Simulation summary

r2SCAN gives an O atom (bonded to 2 In and 1 Zn; 3.15 Å from the defect) at interstitial H (charge +1; as a hydroxyl; nearest metals Zn at 2.2 Å, Zn at 2.4 Å, Zn at 2.7 Å, In at 2.7 Å and In at 2.9 Å) in amorphous-phase InGaZnO4 (remark: such values missed their lab check; a learned potential made the glass) a NQCC C_Q for ¹⁷O of 3.03 MHz and a quadrupolar asymmetry parameter ηQ of 0.25.